Calculations on CdSe1−xTex (x = 0.875)/HgxMg1−xTe (x = 0.375) grown on MgTe(110) with HSE06+SOC yield an electron barrier from the first layer into the second layer of 0.134 eV, a hole barrier from the first layer into the second layer of 0.145 eV, a calculated bandgap of the first layer of 1.17 eV and a calculated bandgap of the second layer of 1.45 eV.

With r2SCAN+rVV10, we obtain for Pnma PtSi(100) on Pnma CuSbS2(001) (remark: this method failed a lab check: work of separation) a work of interfacial separation of 1.74 J m-2.

Calculations on Pnma La2TiO5(001) on Pnma MoO3(100) with r2SCAN+rVV10 with HSE06 band edges yield a hole barrier from the film into the substrate of 2.00 eV and an electron barrier from the substrate into the film of 3.89 eV.

With r2SCAN+rVV10 with HSE06 band edges, we obtain for Pmmn Cu3Al(001) on Pmc21 AlGaN2(010) [wurtzite (10-10)] (remark: this method failed a lab check: a barrier's change between two metals on one substrate) an n-type barrier height of 1.94 eV and a p-type barrier height of 2.45 eV.

Calculations on the Rh(001)/WO3(−101) interface with r2SCAN+rVV10 yield a separation between the metal and substrate slabs of 1.58 angstrom.

Calculations on In0.125Ga0.875As0.125Sb0.875/In0.25Al0.75As0.375Sb0.625 grown on GaSb(001) with HSE06+SOC yield an electron barrier from the first layer into the second layer of 0.529 eV, a hole barrier from the first layer into the second layer of 0.465 eV, a calculated bandgap of the first layer of 0.404 eV and a calculated bandgap of the second layer of 1.40 eV.

With r2SCAN+rVV10, we obtain for Ge(111) (Fd-3m) with a NbP(101) (I4_1md) overlayer, lattice match 3 a minimum interfacial distance of 2.33 angstrom and an interface dipole (ID) of -0.254 eV.

With hybrid DFT (HSE06), we obtain for W3O7 (P3) a calculated band gap E_g of 0.00 eV.

Calculations on MgCl2(0001) (P-3m1) on top of AgAlTe2(101) (I-42d) with r2SCAN+rVV10 with HSE06 band edges yield a hole barrier from the film into the substrate of -3.43 eV and an electron barrier from the substrate into the film of 1.61 eV.

With r2SCAN+rVV10, we obtain for FeS2(100) (Pa-3) with a Sr3BiN(100) (Pm-3m) overlayer a work of interfacial separation of 0.945 J m-2, a minimum interfacial distance of 1.63 angstrom and an interface dipole (ID) of -2.49 eV.

Calculations on Zn2Mn3Cr3VSbS8 (P31m, No. 157) with DFT (r2SCAN) yield an atomic volume of 17.3 A^3/atom.

Calculations on NiCl2(0001) (R-3m) with a LiCl(100) (Fm-3m) overlayer with r2SCAN+rVV10 yield a work of interfacial separation of 0.195 J m-2, a minimum interfacial distance of 3.46 angstrom and an interface dipole (ID) of 0.0215 eV.

With r2SCAN+rVV10, we obtain for Li3TaO4(001) (C2/c) with a PbZrO3(001) (Pbam) overlayer a work of interfacial separation of 2.24 J m-2, a minimum interfacial distance of 2.01 angstrom and an interface dipole (ID) of -0.870 eV.

With r2SCAN+rVV10, we obtain for ZnAl2Se4(100) (I-4) with a RbF(100) (Fm-3m) overlayer a work of interfacial separation of 0.138 J m-2, a minimum interfacial distance of 3.57 angstrom and an interface dipole (ID) of -0.135 eV.

With DFT (r2SCAN), we obtain for TiTaC2 (R-3m, No. 166) a crystal density of 9.86 g/cc, an energy above the convex hull of competing phases of 10 meV/atom, an E_coh per atom of 7.86 eV/atom and a total DOS at the Fermi energy of 0.28 per eV per atom.

Calculations on epsilon-Hf3N2 (partner: GaN(10-10)) with r2SCAN+rVV10 with HSE06's edges yield a Φ_Bn at the GaN(10−10) interface (r2SCAN+rVV10, HSE06 band edges) of 1.43 eV and a hole Schottky barrier in contact with GaN(10−10) from r2SCAN+rVV10 using HSE06 band edges of 1.82 eV.

Calculations on Hf6Al2O (Fm-3m, No. 225) with DFT (r2SCAN) yield a G-modulus of 66 GPa and a Young's modulus of 170 GPa.

Calculations on Re6ZnAl2 (I4/mmm, No. 139) with DFT (r2SCAN) yield a magnetization M of 0.00 Bohr magnetons per atom.

With r2SCAN+rVV10, we obtain for AlN(10-10) (P6_3mc) with a PrCd(100) (Pm-3m) overlayer, lattice match 4 a minimum interfacial distance of 2.46 angstrom and an interface dipole (ID) of -0.754 eV.

With r2SCAN+rVV10, we obtain for CaTiO3(001) (Pnma) with a LaCuO3(10-14) (R-3c) overlayer (remark: this method failed a lab check: work of separation) a work of interfacial separation of 2.47 J m-2.

With r2SCAN+rVV10, we obtain for InPO4(011) (Cmcm) with a ZnGeN2(010) (Pna2_1) overlayer a work of interfacial separation of 1.20 J m-2, a minimum interfacial distance of 1.88 angstrom and an interface dipole (ID) of -0.453 eV.

With r2SCAN+rVV10 with HSE06 band edges, we obtain for AlAsO4(01-12) (P3_121) on top of GaPO4(10-12) (P3_121) a hole barrier from the film into the substrate of -0.235 eV and an electron barrier from the substrate into the film of -0.717 eV.

Calculations on P63/mmc Nb2AlC(0001) on Pm-3m ScF3(110) with r2SCAN+rVV10 (remark: this method failed a lab check: work of separation) yield a work of interfacial separation of 1.16 J m-2.

Calculations on Cu on CdS(10-10) with DFT (r2SCAN) yield a specific interfacial energy of 1.00 J m-2.